Simulation summary

* Ia3̄ Sc₂O₃ (100) deposited on R3̄m SrZrN₂ (101̄4): r²SCAN+rVV10 with HSE06 band edges valence band offset (Sc₂O₃ relative to SrZrN₂) -2.68 eV, conduction band offset (Sc₂O₃ relative to SrZrN₂) 1.86 eV